Simulation summary

crystal & case & functional & remark & result \\
\hline
clean Si(001)-2×1, strained by −1.5% in its plane & reaction C (second layer) + Si (top layer) → C (top layer) + Si (second layer) (direct exchange between the top two layers; the two bonded atoms swap places directly, with no adatom or vacancy to help), 2.29 nm² cell & transition-state theory on RPBE//r²SCAN+rVV10 & not checked against measurements; a bare dimer is flat rather than buckled in some state & lg(k/s⁻¹) at 400 °C -4.0; lg(k/s⁻¹) at 600 °C 0.0; lg(k/s⁻¹) at 800 °C 2.4; lg(k/s⁻¹) at 1000 °C 4.1 \\
Si(001)-(2×1), bare except at the reaction site & reaction SiHCl* → SiCl* + H* (decomposition of an adsorbed fragment; the group's H moves to a surface Si atom that is bonded to its site) bridging neighbouring atoms of two dimers in one row (Si and Si), 2.36 nm² surface cell & transition-state theory on r²SCAN+rVV10 & this method missed its lab check on barriers; a spin crossing wasn't calculated; a state with two lone dangling bonds may have a lower, spin-polarized form & lg(k/s⁻¹) at 400 °C 7.1; lg(k/s⁻¹) at 600 °C 8.6; lg(k/s⁻¹) at 800 °C 9.5; lg(k/s⁻¹) at 1000 °C 10.1 \\
H-covered Si(001)-2×1, with its top two layers of Ge & reaction H* + H* → H2(g) (recombinative desorption) at the two atoms of one dimer (Ge-H and Ge-H), 2.36 nm² surface cell & transition-state theory on HSE06-D3(BJ)//r²SCAN+rVV10 & r2SCAN+rVV10 missed its lab check on barriers; a higher saddle may lie on the way; a lower path may exist; other bonds change too; the surface rearranged as it relaxed & lg(k/s⁻¹) at 400 °C -2.8; lg(k/s⁻¹) at 600 °C 1.0; lg(k/s⁻¹) at 800 °C 3.4; lg(k/s⁻¹) at 1000 °C 5.0 \\
amorphous SiO$_{2}$ with 4.1 OH/nm² & reaction O-SiH(NMe2)2* → O-SiH(NMeCH2)* + HNMe2 (hydrogen transfer between ligands; following O-H* + SiH(NMe2)3 → O-SiH(NMe2)2* + HNMe2; the grafted Si is bonded to one O of the surface), 1.45 nm² surface cell & transition-state theory on RPBE//r²SCAN+rVV10 & not checked against measurements; one patch of a glass that a learned potential made; the products lie above the transition state & lg(k/s⁻¹) at 100 °C -17.0; lg(k/s⁻¹) at 200 °C -10.6; lg(k/s⁻¹) at 300 °C -6.4; lg(k/s⁻¹) at 400 °C -3.4 \\
otherwise clean Ge(001)-2×1 under −1.5% in-plane strain & reaction SiH2* → SiH* + H* (decomposition of an adsorbed fragment; the group's H moves to a surface Ge atom that is two bonds from its site) bridging the two atoms of one dimer (Ge and Ge), 2.48 nm² surface cell & transition-state theory on rev-vdW-DF2//r²SCAN+rVV10 & r2SCAN+rVV10 missed its lab check on barriers & lg(k/s⁻¹) at 300 °C 3.4; lg(k/s⁻¹) at 400 °C 4.8; lg(k/s⁻¹) at 500 °C 5.8 \\
hydroxyl-covered α-Al$_{2}$O$_{3}$(0001) surface bearing 15.3 bridging OH groups nm⁻² & reaction O-H* + O-Si(OEt)3* → (O)2Si(OEt)2* + EtOH (later ligand exchange; following O-H* + Si(OEt)4 → O-Si(OEt)3* + EtOH; the grafted Si is bonded to one O of the surface), 1.37 nm² surface cell & transition-state theory on RPBE//r²SCAN+rVV10 & r2SCAN+rVV10 missed its lab check on barriers & lg(k/s⁻¹) at 100 °C -5.5; lg(k/s⁻¹) at 200 °C -1.8; lg(k/s⁻¹) at 300 °C 0.6; lg(k/s⁻¹) at 400 °C 2.4 \\
β-Si3N4(0001) with 6.0 NH2 and 6.0 NH per nm² & reaction N-H* + WCl5 → N-WCl4* + HCl (first ligand exchange), 1.50 nm² cell & transition-state theory on r²SCAN+rVV10 & this method missed its lab check on barriers; a lower path may exist & decadic logarithm of the kinetic constant in 1/s for an intermediate crossing the barrier at 100 °C 5.6; decadic logarithm of the kinetic constant in 1/s for an intermediate crossing the barrier at 200 °C 7.0; decadic logarithm of the kinetic constant in 1/s for an intermediate crossing the barrier at 300 °C 8.0; decadic logarithm of the kinetic constant in 1/s for an intermediate crossing the barrier at 400 °C 8.6 \\
clean Mo(110) & reaction NMe2* → NMe* + CH3* (ligand's decomposition on a metal; following HNMe2 → NMe2* + H), 1.12 nm² surface cell & transition-state theory on RPBE//r²SCAN+rVV10 & - & lg(k/s⁻¹) at 100 °C -4.6; lg(k/s⁻¹) at 200 °C -0.8; lg(k/s⁻¹) at 300 °C 1.7; lg(k/s⁻¹) at 400 °C 3.4 \\
monoclinic HfO$_{2}$(-111) ALD starting surface with 2.3 terminal hydroxyls and 2.3 bridging hydroxyls (OH) per nm² & reaction O-Hf(NMe2)3* → O-Hf(NMe2)(NMeCH2)* + HNMe2 (hydrogen transfer between ligands; following O-H* + Hf(NMe2)4 → O-Hf(NMe2)3* + HNMe2; the grafted Hf is bonded to two O of the surface), 1.31 nm² surface cell & transition-state theory on r²SCAN+rVV10 & not checked against measurements; the products lie above the transition state & lg(k/s⁻¹) at 100 °C -7.4; lg(k/s⁻¹) at 200 °C -3.2; lg(k/s⁻¹) at 300 °C -0.4; lg(k/s⁻¹) at 400 °C 1.6 \\
clean Si(001)-(2×1) with a single substitutional Sb in the top layer, at the nearest equivalent site not directly bonded to the reaction site & reaction PH3(g) → PH2* + H* (dissociative adsorption) at the two atoms of one dimer (bare Si and bare Si), 2.36 nm² surface cell & transition-state theory on r²SCAN+rVV10 & this method missed its lab check on barriers; the adsorbed state is at another site & log10 of the surface reaction rate constant in s⁻¹, starting from the adsorbed state, at 400 °C 7.5; log10 of the surface reaction rate constant in s⁻¹, starting from the adsorbed state, at 600 °C 8.6; log10 of the surface reaction rate constant in s⁻¹, starting from the adsorbed state, at 800 °C 9.4; log10 of the surface reaction rate constant in s⁻¹, starting from the adsorbed state, at 1000 °C 9.9 \\